{"formula": "LiCr3O8", "sg": "Pnnm", "case": "neutral Cr vacancy (4-fold site), 48-atom cell", "xc": "r²SCAN+rVV10", "remark": "not the ground state", "calculated energy separation between the highest filled and lowest empty states [eV]": 0.102}
{"formula": "WMoSe2Te2", "sg": "P3m1, no. 156", "case": "titanium on the tungsten site, 1 out of 4", "xc": "mBJ", "remark": "doubtful: the moment doesn't fit the electron count, so bands are partly filled on this k-mesh", "calculated energy separation between the highest filled and lowest empty states [eV]": 0.000}
{"formula": "SnGe3Si8", "sg": "P1, no. 1", "case": "neutral vacancy on the silicon sublattice (site 4 of 8), 24-atom supercell", "xc": "r²SCAN", "calculated energy separation between the highest filled and lowest empty states [eV]": 0.000}
{"formula": "graphite (C)", "sg": "P63/mmc", "case": "under +3% of biaxial strain in the (0001) plane", "xc": "HSE03", "calculated energy separation between the highest filled and lowest empty states [eV]": 0.000}
{"formula": "β-Sn3N4", "case": "germanium on the nitrogen site (site 1 of 2), 1 out of 16", "xc": "PBEsol", "calculated energy separation between the highest filled and lowest empty states [eV]": 0.000}
{"formula": "C54 RuAl2", "case": "cadmium on the aluminum site, 1 out of 16", "xc": "WC", "calculated energy separation between the highest filled and lowest empty states [eV]": 0.000}
{"formula": "SnSi7", "sg": "R3m, no. 160", "xc": "PBE", "calculated energy separation between the highest filled and lowest empty states [eV]": 0.000}
{"formula": "MnBi2Se4", "sg": "P-1, no. 2", "case": "neutral vacancy on the selenium sublattice (site 3 of 4), 28-atom supercell", "xc": "PBEsol", "remark": "not the ground state", "calculated energy separation between the highest filled and lowest empty states [eV]": 0.106}
{"formula": "GaAl3As3Bi", "sg": "R3m, no. 160", "xc": "HSE06", "calculated energy separation between the highest filled and lowest empty states [eV]": 0.161}
{"formula": "CuPt-ordered InGaAs2", "sg": "R3m", "case": "neutral Ga-on-As antisite (next to 1 Ga and 3 In), 28-atom cell", "xc": "HSEsol", "calculated energy separation between the highest filled and lowest empty states [eV]": 0.000, "total spin moment per cell [μB]": 0.000, "largest atomic spin magnetic moment [μB]": 0.000}
{"formula": "In6PAs5", "sg": "P3m1, no. 156", "xc": "LDA", "calculated energy separation between the highest filled and lowest empty states [eV]": 0.000}
{"formula": "TaNbAsP", "sg": "Pc, no. 7", "case": "selenium on the phosphorus site, 12.5% Se-doped", "xc": "PBEsol", "calculated energy separation between the highest filled and lowest empty states [eV]": 0.000}
{"formula": "BiSbSeTe2", "sg": "P1, no. 1", "xc": "LDA", "calculated energy separation between the highest filled and lowest empty states [eV]": 0.108}
{"formula": "GaBP2", "sg": "P-4m2, no. 115", "case": "silicon on the gallium site, 25% Si-doped", "xc": "revTPSS", "calculated energy separation between the highest filled and lowest empty states [eV]": 0.000}
{"formula": "Y2Sc5N7", "sg": "R-3m, no. 166", "xc": "PBE", "calculated energy separation between the highest filled and lowest empty states [eV]": 0.000}
{"formula": "Sn2SeTe", "sg": "R-3m, no. 166", "case": "arsenic on the selenium site, 1 out of 7", "xc": "SCAN", "calculated energy separation between the highest filled and lowest empty states [eV]": 0.000}
{"formula": "Cd4Zn4Se3Te5", "sg": "Pm, no. 6", "case": "gallium on the cadmium site (site 4 of 4), 12.5% Ga-doped", "xc": "PBEsol", "calculated energy separation between the highest filled and lowest empty states [eV]": 0.000}
{"formula": "W3MoSe4Te4", "sg": "Pm, no. 6", "xc": "rev-vdW-DF2", "calculated energy separation between the highest filled and lowest empty states [eV]": 0.000}
{"formula": "Al2SeS", "sg": "P-6m2", "case": "neutral Al vacancy (next to 1 Al and 3 S), under +1.5% of biaxial strain in the (0001) plane (on the ordered crystal's own axes), 32-atom cell", "xc": "SCAN", "calculated energy separation between the highest filled and lowest empty states [eV]": 0.000}
{"formula": "InGaSb2", "sg": "P1, no. 1", "xc": "PBE", "calculated energy separation between the highest filled and lowest empty states [eV]": 0.023}
{"formula": "SiGe", "sg": "Imm2", "case": "Sb substituting for Ge, 1 in 16", "xc": "optB86b-vdW", "calculated energy separation between the highest filled and lowest empty states [eV]": 0.000}
{"formula": "Al3Ga2P3As2", "sg": "Cm", "case": "neutral Al vacancy (next to 4 As), 30-atom cell", "xc": "PW91", "calculated energy separation between the highest filled and lowest empty states [eV]": 0.000}
{"formula": "TaNbP2", "sg": "Imm2, no. 44", "case": "titanium on the tantalum site, 20% Ti-doped", "xc": "r²SCAN", "calculated energy separation between the highest filled and lowest empty states [eV]": 0.000}
{"formula": "CdHgTe2", "sg": "R3m", "xc": "PBE+D3", "calculated energy separation between the highest filled and lowest empty states [eV]": 0.000}
{"formula": "SnSi4C5", "sg": "Cm, no. 8", "case": "neutral silicon self-interstitial, 30-atom supercell", "xc": "LDA", "calculated energy separation between the highest filled and lowest empty states [eV]": 0.000}
{"formula": "SnGe7Si4", "sg": "P3m1, no. 156", "case": "neutral silicon on the germanium site (site 4 of 7), 48-atom supercell", "xc": "GFN1-xTB (tight binding)", "calculated energy separation between the highest filled and lowest empty states [eV]": 0.000}
{"formula": "Sb2SeTe2", "sg": "P1, no. 1", "xc": "r²SCAN+D3(BJ)", "calculated energy separation between the highest filled and lowest empty states [eV]": 0.191}
{"formula": "roquesite (CuInS2)", "case": "lead on the copper site, 1 out of 8", "xc": "PBEsol", "calculated energy separation between the highest filled and lowest empty states [eV]": 0.000}
{"formula": "Rb2Al2As2O7", "sg": "Imm2, no. 44", "case": "nitrogen on the oxygen site (3-fold site), 14.3% N-doped", "xc": "HSE06@PBE", "calculated energy separation between the highest filled and lowest empty states [eV]": 2.409, "total spin moment per cell [μB]": 1}
{"formula": "SnGeS4", "sg": "P3m1, no. 156", "case": "antimony on the tin site, 1 out of 4", "xc": "LDA", "calculated energy separation between the highest filled and lowest empty states [eV]": 0.000}
{"formula": "ZrTiSe2Te2", "case": "neutral vacancy on the selenium sublattice (next to 1 Ti and 2 Zr) in a sheet, 36-atom supercell", "xc": "r²SCAN", "calculated energy separation between the highest filled and lowest empty states [eV]": 0.000}
{"formula": "Sn4SeTe3", "sg": "C2/m, no. 12", "case": "aluminum on the tin site (next to 2 Se and 4 Te), 25% Al-doped", "xc": "PBEsol", "calculated energy separation between the highest filled and lowest empty states [eV]": 0.000}